formula  space group  case  theory  volume per atom [Å3/atom]
Mo₂NbW₈  C2/m, No. 12  at 6 GPa  DFT (PBEsol)  15.5
Fe7Ge  I4/mmm  -  PET-OMat-S (machine-learned potential)  11.6